Simulation summary

Formula & Space group & Case & Functional & Remark & Defect formation enthalpy ΔHf [eV] \\
\hline
Na3Cr3GeO8 & P2/m & neutral H interstitial, 30-atom cell, from the pure elements & PBE & doubtful: it includes the strain energy of another functional's geometry & 1.65 \\
TiSTe & P3m1 & neutral tellurium antisite on the sulfur site, 27 atoms per supercell, pure elements as reference & PBE+D3(BJ) & - & 1.44 \\
BiSb₃S₂Te₄ & Cm & neutral vacancy on the tellurium sublattice (site 4 of 4), 30 atoms per supercell, pure elements as reference & PBE+D3(BJ) & - & 1.64 \\
Mg₆As₂BiSb & C2 & neutral vacancy on the arsenic sublattice (site 1 of 2), 30 atoms per supercell, pure elements as reference & MACE-MPA-0+D3(BJ) (machine-learned potential) & - & 2.75 \\
Hf₃ZrO₈ & Amm2 & neutral vacancy on the oxygen sublattice (site 5 of 6), 24 atoms per supercell, pure elements as reference & PBE & - & 6.04 \\
Hf₂ZrTiO₈ & I4̄2m & neutral oxygen interstitial, 24 atoms per supercell, pure elements as reference & LDA & doubtful: it includes the strain energy of another functional's geometry & 0.92 \\
HfSSe & - & neutral S vacancy in a sheet, 36-atom cell, from the pure elements & SevenNet-l3i5+D3(BJ) (machine-learned potential) & - & 3.04 \\
NbWS₃Se & P3m1 & neutral niobium antisite on the selenium site, +2% biaxial (0001) strain, 24-atom supercell, elemental reference states & PBE+D3(BJ) & - & 2.61 \\
In₃NPAs & P3m1 & neutral vacancy on the nitrogen sublattice, 24 atoms per supercell, pure elements as reference & MACE-MPA-0 (machine-learned potential) & - & -0.08 \\
SnGeSi₁₄ & P4̄2m & neutral vacancy on the silicon sublattice (site 1 of 5), 32 atoms per supercell, pure elements as reference & PBEsol & - & 3.00 \\
VMo₃N₄ & P3̄m1 & neutral molybdenum antisite on the vanadium site, 32 atoms per supercell, pure elements as reference & vdW-DF & doubtful: it includes the strain energy of another functional's geometry & 1.95 \\
CuAu-ordered Ga2PAs & P-4m2 & neutral P interstitial, 32-atom cell, from the pure elements & PBE & doubtful: it includes the strain energy of another functional's geometry & 3.92 \\
Au₄Al₅Ga₃ & P4̄3m & neutral gallium antisite on the gold site, 24 atoms per supercell, pure elements as reference & PBE+D3(BJ) & doubtful: it includes the strain energy of another functional's geometry & 1.21 \\
α-AgCuPO₄ & - & neutral silver antisite on the phosphorus site, 28 atoms per supercell, pure elements as reference & PBEsol & doubtful: the cell isn't fully relaxed & 8.80 \\
In3GaN4 & P3m1 & neutral In vacancy (site 1 of 3), 32-atom cell, from the pure elements & PBE & doubtful & 5.88 \\
Cu₂O & R3̄m & neutral vacancy on the copper sublattice (4-fold site), O-rich case, periodic cell with 24 atoms & MACE-MPA-0 (machine-learned potential) & - & -0.88 \\